Calculations on rhombohedral RbNdS₂ (R-3m, No. 166) with PBEsol+SOC (remark: doubtful) yield a reciprocal of the direction-averaged inverse hole effective mass of 4.540 mₑ.
With r2SCAN, we obtain for tetragonal Pt₂InGaSi₂ (P-4m2, No. 115) (1 + 1 superlattice) a V/N of 17.7 Å³ per atom.
With GFN1-xTB (tight binding), we obtain for monoclinic B₄SbAsP₂ (Pm, No. 6) (1 + 1 superlattice) an effective mass of electrons of 0.49 mₑ.
Calculations on orthorhombic Y₂PtAl (Amm2, No. 38) with r2SCAN yield a density of states within about 0.4 eV of the Fermi energy of 0.850 states/eV per atom.
With PBEsol+DMFT, we obtain for NiSnBi2 (P3m1) a largest long-lived d-shell local moment in the paramagnetic state of 0.112 μ_B, a highest instantaneous on-site magnetic moment of the d electrons of 0.972 μ_B and a quasi-particle mass in units of the bare band mass of 1.278.
Calculations on monoclinic Ba₂CaIn₂Sb₄ (C2/m, No. 12) with rMS-RPBEl yield a density of states within about 0.4 eV of the Fermi energy of 0.217 states/eV per atom.
Calculations on Ir2SiGeP2 (Pm) (1 + 1 superlattice) with PBEsol yield a V/N of 15.3 Å³ per atom.
Calculations on 3C-AlN with PBEsol yield a highest zone-center phonon frequency of the computed cell of 651.5 cm^-1.